Calculated properties

ωB97M-V//ωB97X-D3(BJ) (ωB97X-V for some structures) predicts that the gas-phase addition WOF4 + HF → W(OH)F5 has a Eckart tunneling factor at the highest transition state (100 °C) of 2.5, a Eckart tunneling factor at the highest transition state (200 °C) of 1.7, a Eckart tunneling factor at the highest transition state (300 °C) of 1.4 and a Eckart tunneling factor at the highest transition state (400 °C) of 1.3.

RPBE predicts that a threefold-coordinated Ge with two Si and one Ge neighbours and an unpaired dangling bond, near SiO2 on relaxed Si0.75Ge0.25(001) (1.4 Å into the Si0.75Ge0.25 from interface 1, total charge 0, reaction: Ge• + H2O → Ge-OH + H) (remark: one path at one site in one model; the released atom ends up bonded, not free; more than one step, with one saddle converged; not checked against measurements) has a forward barrier of 1.41 eV.

r2SCAN with half a core hole predicts that the O atom (of those within 4 Å) whose 1s level changes most at an O vacancy (charge +2) in a-InGaZnO4 (cooling rate 3 K/ps) (remark: such values missed their lab check; a learned potential made the glass; some sites aren't minima in HSE06; some sites include a lasting rearrangement of the glass) has a shift of the onset of the O K-edge absorption (relative to the same atom without the defect, mean over the 4 sites where it's bonded to 2 In and 2 Ga) of 0.28 eV, a shift of the onset of the O K-edge absorption (relative to the same atom without the defect, mean over the 5 sites where it's bonded to 2 In, 1 Ga and 1 Zn) of 0.27 eV, a shift of the onset of the O K-edge absorption (relative to the same atom without the defect, mean over the 3 sites where it's bonded to 3 In) of -0.68 eV, a shift of the onset of the O K-edge absorption (relative to the same atom without the defect, mean over the 3 sites where it's bonded to 1 In, 2 Ga and 1 Zn) of 0.38 eV, a shift of the onset of the O K-edge absorption (relative to the same atom without the defect, mean over the 4 sites where it's bonded to 1 In, 1 Ga and 1 Zn) of -0.45 eV and a shift of the onset of the O K-edge absorption (relative to the same atom without the defect, mean over the 4 sites where it's bonded to 1 In, 1 Ga and 2 Zn) of -0.20 eV.

HSE06-D3(BJ)//r2SCAN+rVV10 gives the reaction O-H* + AlMeCl2 → O-AlCl2* + CH4 (first ligand exchange) on (-111) surface of monoclinic HfO2, hydroxylated with 2.3 terminal and 2.3 bridging OH per nm² (calculated in a cell of 1.31 square nanometers) (remark: r2SCAN+rVV10 missed its lab check on barriers; a barrierless path may exist) an activation barrier (from the adsorbed state) of 0.84 eV, a transition-state energy (relative to the separated reactants) of -2.38 eV and a reverse barrier (from the adsorbed products) of 1.46 eV.

RPBE//rev-vdW-DF2 predicts that the reaction Ni(acac)2* → Ni(CH3C(O)CHC(CH2)O)(acac)* + H* on Ni/Si-terminated NiSi(111) precovered with 1.3 acac per nm² (1.54 nm² cell, acac: acetylacetonate) (remark: it binds differently on the clean surface) has an energy of the transition state less that on the clean surface, both relative to the gas of 1.47 eV.

a collision-limit estimate on ωB97M-V//PBE0-D3(BJ) gives the gas-phase reaction Sn(iPr-amd)2 → Sn(iPr-amd) + iPr-amd (iPr-amd: N,N'-diisopropylacetamidinato) (remark: not checked against measurements) a log10 of an upper bound on the high-pressure rate constant in s⁻¹ (400 °C) of -1.6.

RPBE gives diffusion of the pair of substitutional Cl and a vacancy on Al sites along the coincidence interface of Al3Sc(111) with N-terminated WC-type TaN(0001) (1:4 coincidence cell, rotation angle 0°, TaN strained by -1.6% and -1.6%) (remark: the same calculation in r2SCAN missed its lab check; an idealized interface; a lower path may exist) a migration barrier (along [10-1]) of 1.33 eV, a migration barrier (along [-12-1]) of 1.33 eV, a migration barrier in the easiest direction minus the bulk's of -0.09 eV and a migration barrier in the easiest direction minus the bulk's, plus the segregation energy of -1.16 eV.

r2SCAN with HSE06 band edges gives a phosphorus interstitial defect (P_i) in ordered Ga0.875Al0.125As (#216) (chemically ordered alloy, growth conditions giving the lowest formation energy, Δμ(P) = -0.24 eV with respect to elemental P) (remark: a lower state may be missing; not checked against measurements) a formation energy with Fermi level at valence band top (charge +1) of 2.93 eV, a formation energy with Fermi level at valence band top (charge 0) of 3.65 eV, a formation energy with Fermi level at valence band top (charge -1) of 4.50 eV and a formation energy with Fermi level in mid gap of 3.65 eV.

transition-state theory on ωB97M-V//r2SCAN+rVV10 gives the reaction C3H8(g) → CH(CH3)2* + H* (dissociative adsorption; CH(CH3)2 goes to the Al adatom and H to the N rest atom) at an adatom and the nearest rest atom (bare Al and bare N) on clean AlN(000-1)-(2×2) surface with Al adatoms (cell cross-section 1.00 nm² parallel to the surface) (remark: r2SCAN+rVV10 missed its lab check on barriers) a log10 of the rate of crossing the barrier in s⁻¹ (from the gas at 1 Torr, per free site, 1100 °C) of 0.0, a log10 of the rate of crossing the barrier in s⁻¹ (from the gas at 1 Torr, per free site, 1350 °C) of 0.4, a log10 of the rate of crossing the barrier in s⁻¹ (from the gas at 1 Torr, per free site, 1600 °C) of 0.7, a log10 of the rate constant of crossing the barrier in s⁻¹ (from the adsorbed state, 1100 °C) of 8.5, a log10 of the rate constant of crossing the barrier in s⁻¹ (from the adsorbed state, 1350 °C) of 9.2 and a log10 of the rate constant of crossing the barrier in s⁻¹ (from the adsorbed state, 1600 °C) of 9.6.

r2SCAN meta-GGA predicts that the 11 O atoms (those within 4 Å of the defect) at an O vacancy holding one H (charge +1; as H on metal; the missing O was bonded to 2 In, 1 Ga and 1 Zn; nearest metals Ga at 1.7 Å, In at 2.2 Å, In at 2.3 Å, Zn at 2.7 Å and Ga at 3.2 Å) in amorphous In-Ga-Zn-O (In:Ga:Zn = 3:1:1) (remark: not checked against measurements; a learned potential made the glass; includes a lasting rearrangement of the glass; without the cell's charged background, about 0.2 eV higher per unit of positive charge) has a mean initial-state O 1s binding-energy shift (relative to the same atoms without the defect) of -0.04 eV.

transition-state theory on ωB97M-V//r2SCAN+rVV10 gives the reaction Al(CH3)3(g) + H* → Al(CH3)2* + CH4(g) (exchange with a surface group; the two bonds swap partners) at a surface Si atom on H-covered 3C-SiC(001)-2×1 (1.52 nm² cell) (remark: not checked against measurements) a log10 of the rate constant of crossing the barrier in s⁻¹ (from the adsorbed state, 1100 °C) of 6.9, a log10 of the rate constant of crossing the barrier in s⁻¹ (from the adsorbed state, 1350 °C) of 7.8 and a log10 of the rate constant of crossing the barrier in s⁻¹ (from the adsorbed state, 1600 °C) of 8.5.

rev-vdW-DF2 gives Ti(C6H6)2 on Si-terminated C54 TiSi2(111) with a preadsorbed iodine density of 5.5 × 10¹⁴ atoms/cm² (1.82 nm² of surface per periodic cell) (remark: this method missed its lab check on clean surfaces) an adsorption energy (negative if bound) of -1.18 eV.

LAK on r2SCAN geometries gives a Ga atom (bonded to 5 O; 3.52 Å from the defect) at interstitial H (charge +1; as a hydroxyl; nearest metals Ga at 2.2 Å, Zn at 2.4 Å, Ga at 2.7 Å, In at 2.8 Å and In at 2.9 Å) in amorphous In-Ga-Zn-O (In:Ga:Zn = 1:4:1) (remark: such values missed their lab check; a learned potential made the glass) a quadrupole coupling C_Q of ⁷¹Ga of -11.5 MHz.

detailed balance with unit sticking on optB88-vdW//rev-vdW-DF2 gives CHCCHCO adsorbed on Al/Ru-terminated RuAl(110) (remark: the same calculation in rev-vdW-DF2 missed its lab check on binding energies) a log10 of the desorption rate constant in s⁻¹ (200 °C) of -23.3, a log10 of the desorption rate constant in s⁻¹ (300 °C) of -15.8 and a log10 of the desorption rate constant in s⁻¹ (400 °C) of -10.5.

r2SCAN-D4//ωB97X-D3(BJ) predicts that the product complex of the gas-phase protolysis AlH(CH3)2 + H2O2 → AlH(CH3)(OOH) + CH4 (singlet) (remark: not checked against measurements) has an enthalpy at 298 K relative to the separated reactants of -169.3 kJ/mol.

r2SCAN meta-GGA gives La on Ta's site in amorphous Ta50N32O18 (mean over sites) (remark: not checked against measurements; a learned potential made the glass) a substitution energy (against bulk La and bulk Ta) of 1.20 eV.

rev-vdW-DF2 gives an ordered monolayer of the amine C18H39N (R-NH2 → RNH2*, R = octadecyl) on unpassivated (110) face of rutile-structured SnO2 (surface density 2.33 molecules per nm², 1 in each cell) (remark: this kind of calculation missed its lab check; sensitive to the slab's thickness; such changes were mostly too negative) a change in work function on coating (the step in the vacuum level, with no band bending) of -2.18 eV.

ωB97X-D3(BJ) gives gaseous WCl4(OiPr)2⁻ (doublet, anion of: tetrachlorodiisopropoxotungsten) a highest Hirshfeld spin population on one Cl atom of 0.07 and a Hirshfeld spin population on each isopropoxo ligand of -0.01.

harmonic transition-state theory on rev-vdW-DF2 predicts that the reaction AlH2(acac)* → AlH(acac)* + H* on Al-terminated NiAl(100) (acac: acetylacetonate) (remark: this method missed its lab check on barriers; a bond is so stretched that an adsorbate may be little more than its pieces) has a log10 of the forward rate constant in s⁻¹ (200 °C) of 10.0, a log10 of the forward rate constant in s⁻¹ (300 °C) of 10.6 and a log10 of the forward rate constant in s⁻¹ (400 °C) of 11.0.

r2SCAN meta-GGA predicts that the tin–vacancy complex (SnSi–VSi) in low quartz (SiO2) (spin magnetic moments of 1 and 0 μB in charge states -1 and -2, respectively, metastable in charge state -2) (remark: the same atoms are lower as another defect; it has rearranged away from the named sites; one vibration describes it poorly; such barriers missed their lab check, and real ones can be far lower) has a classical capture barrier from the configuration-coordinate curves (electron capture at charge -1) of 1.91 eV, a Marcus capture barrier (electron capture at charge -1) of 0.74 eV, a classical capture barrier from the configuration-coordinate curves (hole capture at charge -2) of 2.02 eV and a Marcus capture barrier (hole capture at charge -2) of 0.33 eV.

r2SCAN ΔSCF on r2SCAN+rVV10 geometries gives a Cl atom (bonded to Ga of the surface; accepting an H bond from O) of reacted SiMe3Cl (split into C3H10OSi (with OH from the slab, with no bond to the surface) and Cl (on Ga)) on GaN(10-10), with one OH on each top Ga and one H on each top N (coverage 1.01 per nm²) (remark: not checked against measurements; other products may be lower) a core-level Cl 2p3/2 binding-energy shift (relative to Cl bonded to Si in gaseous SiMe3Cl) of -1.41 eV, an initial-state part of the Cl 2p3/2 shift (relative to Cl bonded to Si in gaseous SiMe3Cl) of 0.23 eV and a final-state (screening) part of the Cl 2p3/2 shift (relative to Cl bonded to Si in gaseous SiMe3Cl) of -1.64 eV.

r2SCAN-D4/SMD//B3LYP-D4 with no outer waters predicts that the aqueous conversion of [Hg(C2H3O2)(OH)(H2O)2] (distorted seesaw, singlet, ligand bound by 1 carboxyl O) to [Hg(C2H3O2)(OH)] (linear, singlet, ligand bound by 1 carboxyl O) (balanced by liquid water; ligand, in any protonation state: acetate) (remark: not checked against measurements) has a standard Gibbs energy change at 25 °C of -11.3 kJ/mol.

ωB97X-D3(BJ) gives the product complex of the gas-phase abstraction WH2Cp2 + O → WHCp2 + OH (triplet) a W-H distance (bond that the reaction breaks) of 2.54 Å, a W-H Mayer bond order (bond that the reaction breaks) of 0.04, a O-H distance (bond that the reaction forms) of 0.96 Å and a O-H Mayer bond order (bond that the reaction forms) of 0.94.

PBEsol on r2SCAN+rVV10 geometries gives (Na, Ta) co-substituted perovskite BaTiO3 (4 Na on Ba sites and 4 Ta on Ti sites per 8 formula units) (single quasirandom supercell relaxed to zero stress, Cc, pseudocubic axes ordered a ≤ b ≤ c) (remark: not checked against measurements) a mean Born effective charge of Ba along a of 2.71 e, a mean Born effective charge of Ba along b of 2.69 e, a mean Born effective charge of Ba along c of 2.69 e, a mean Born effective charge of Na along a of 1.16 e, a mean Born effective charge of Na along b of 1.18 e and a mean Born effective charge of Na along c of 1.18 e.